Calculated properties

Crystal	Space group	Case	Theory	Remark	Result
Ru	P6_3/mmc	B interstitial at the (10-11) coherent twin boundary	RPBE on r2SCAN geometries	not checked against measurements	segregation energy at the lowest-energy site in the fault (negative = bound) -0.431 eV
Mo(CO)6 on Ge(100)-(2×1) with each dimer atom capped by a single H	-	adsorbed without dissociation, 0.78/nm²	RPBE-D3//r2SCAN+rVV10	not checked against measurements	ΔE_ads (negative means binding) -0.43 eV
gaseous SbO2(OH)⁺	-	doublet, cation of: hydroxodioxoantimony	ωB97X-D3(BJ)	-	q_Hirshfeld(Sb) 1.19 e; lowest Hirshfeld charge on a terminal O atom bonded to the central Sb -0.23 e; most positive charge from Hirshfeld population analysis for a terminal oxygen attached to the antimony centre 0.00 e; Hirshfeld charge of the hydroxo ligand 0.05 e; net Hirshfeld spin population at the Sb site 0.04; lowest Hirshfeld atomic spin population of any monatomic O ligand on the central Sb -0.02
diamond cubic Si	Fd-3m	interstitial C next to interstitial N, charge 0, Cs symmetry, local vibrational mode: the highest of 6, shared by the defect's N and C	HSE06 at r2SCAN's lattice	-	harmonic wavenumber for a supercell of 64 lattice sites with single-k-point sampling 1113 cm^-1
m-phase Hf0.5Zr0.5O2 (P21/c), V dopant at 12.5% of cation sites, compensating cation vacancies at 3.12% of cation sites	-	zero external stress, random alloy modelled by one Zr14Hf13V4O64 SQS	LDA	not checked against measurements	pseudocubic short-axis length 5.029 angstrom; middle pseudocubic lattice parameter 5.100 angstrom; longest pseudocubic lattice parameter 5.263 angstrom
amorphous Si3N4 with surface densities of 4.3 NH2 and 4.3 NH per nm²	-	reaction N-H* + Ru(EtCp)2 → N-Ru(EtCp)* + EtCpH (Ru(EtCp)2 = bis(ethylcyclopentadienyl)ruthenium) at a full inhibitor layer of butanoic acid (bound by nPrCOOH + NH2* → C4H7O2* + NH3; 4.3 per nm²), slab cell with a surface area of 1.16 nm²	rev-vdW-DF2//r2SCAN+rVV10	not checked against measurements; from a constrained structure, not a true saddle; its edge-sharing tetrahedra may be unusually reactive; one patch of a glass that a learned potential made; the slab has a lower form	apparent barrier (transition state vs. separated reactants) 5.59 eV; activation barrier from the adsorbed state 6.33 eV; ΔETS = ETS(with inhibitor) − ETS(without inhibitor), best site on each surface 3.97 eV
O-deficient t-ZrO2 (P42/nmc) with 4.69% of O sites vacant and uncompensated	-	σ = 0, Zr32O61 supercell	HSE06	not checked against measurements	computed energy gap (counting any defect levels) 1.77 eV
zinc-blende GaAs	-	La_Ga center, neutral, La relaxed off-center, defect concentration 1 × 10²⁰ cm⁻³	r2SCAN + T-matrix and Boltzmann transport	this method missed its lab check; rough, as an atom is too loosely held to be harmonic	mean rate of pure mass-difference scattering of phonons by defects at 0.5 THz 0.011 ns⁻¹; mean rate of pure mass-difference scattering of phonons by defects at 1 THz 0.27 ns⁻¹; mean rate of pure mass-difference scattering of phonons by defects at 1.5 THz 3.4 ns⁻¹; mean rate of pure mass-difference scattering of phonons by defects at 2 THz 31 ns⁻¹; mean rate of pure mass-difference scattering of phonons by defects at 3 THz 15 ns⁻¹; mean rate of pure mass-difference scattering of phonons by defects at 4 THz 3.9 ns⁻¹
bond scission of adsorbed HCN that gives CN* and H* on rhodium (211)	-	-	harmonic transition-state theory on rev-vdW-DF2	this method missed its lab check on barriers	log₁₀ of the forward rate constant kf (s⁻¹) at 200 °C 10.7; log₁₀ of the forward rate constant kf (s⁻¹) at 300 °C 11.2; log₁₀ of the forward rate constant kf (s⁻¹) at 400 °C 11.5; base-10 logarithm of the per-site reverse rate constant in s⁻¹ at 300 °C and unit coverages 6.7; log10 of the fraction of gas-phase collisions with the surface that lead to reaction at 300 °C 0.0
amorphous InGaZnO4 (cooled at 3 K/ps)	-	O atom (bonded to 2 In and 1 Ga at 1.82 to 2.16 Å) (the higher in coupling of 2 such), defect-free, quenched sample 2	LAK on r2SCAN geometries	such values missed their lab check; a learned potential made the glass	¹⁷O quadrupolar coupling constant C_Q 4.92 MHz
CoSi2	-	(110) surface, fluorite structure, unreconstructed, terrace ending in a whole Si-Co-Si layer, vicinal to (111), lowest-energy edge termination in PBEsol at midway chemical potentials, whose least coordinated atom is Co with 6 neighbours, stoichiometric	RPBE on rescaled PBEsol geometries	not checked against measurements	E_surf 1.55 J/m2
free-standing ZrO2 slab (parent phase: polar orthorhombic Pca21, orientation: (010), cation layers: 4)	-	polar c axis, coverage of 2 H2O per 27 Å² on each face	HSE06 on r2SCAN+rVV10 geometries	the same calculation in r2SCAN+rVV10 missed its lab check; it may have no barrier to the lower form; only metastable	E_surf (mean of both faces, relative to the crystal and free H2O at 0 K) -0.06 J/m2; total-energy change on adsorption per H2O added to the pristine slab (negative if stabilizing) -1.493 eV
HexSH adsorbed on bare Mo(110)	-	coverage 0.89 per nm², intact	r2SCAN+rVV10	at best metastable, as a reacted form is lower in r2SCAN+rVV10	deformation energy of the surface 0.10 eV; adsorbate strain energy (distortion/interaction analysis) 0.07 eV; interaction energy of the strained adsorbate and surface in the distortion/interaction analysis -2.40 eV; nonlocal dispersion contribution to the adsorption energy -0.68 eV
hydroxylated monoclinic HfO2(-111), with 2.3 terminal OH and 2.3 bridging OH per nm²	-	band of the antisymmetric C-H stretch of CH2 bonded to C and Zn (one mode per cell) at the reacting site after the step O-H* + ZnEt2 → O-ZnEt* + C2H6, 1.3 nm² cell	r2SCAN+rVV10	such values missed their lab check in r2SCAN+rVV10; the product may have lower forms	harmonic frequency 3067 cm^-1; ν_anh (Morse estimate) 2934 cm^-1; harmonic frequency of the deuterated isotopologue (D replacing H) 2269 cm^-1
atomistic model 2 of a layer of SiO2 on top of Si3N4	-	Si atom (bonded to 1 H at 1.47 Å and 3 N at 1.76 to 1.79 Å; 2.4 Å into the amorphous Si3N4 from the interface) in a stack	r2SCAN ΔSCF on HSE06 geometries	atoms' shifts narrowly missed their lab check; one small model of the interface; the frozen core made Si's shifts 12% too large in test molecules	ΔEB(Si 2p) referenced to the average line position inside the a-Si3N4 layer 0.30 eV
Ba-doped monoclinic Hf0.5Zr0.5O2 (P21/c) with Ba on 3.12% of cation sites and charge-compensating vacancies on 1.56% of O sites	-	epitaxially strained to the (111) plane of the polar phase at -1% biaxial strain, in its own lowest-energy orientation, single Zr16Hf15BaO63 SQS	r2SCAN+rVV10	the monoclinic phase is strongly distorted	CN_eff(Ba) 6.3; mean interatomic distance from Ba to its bonded neighbors 2.563 angstrom; CN_eff(Hf) 6.2; mean interatomic distance from Hf to its bonded neighbors 2.105 angstrom; CN_eff(Zr) 6.3; mean interatomic distance from Zr to its bonded neighbors 2.131 angstrom